DFT results

vdW-DF-cx gives a Sn_As center (3-fold site) in monoclinic arsenic trisulfide in C2/m (with 8.33% tin) a theoretical widest gap near the Fermi level of 0.729 eV and a theoretical gap between filled and empty levels of 0.000 eV. Experimentally, undoped As2S3 (amorphous) has an optical gap of 2.39 eV (298 K, approximate).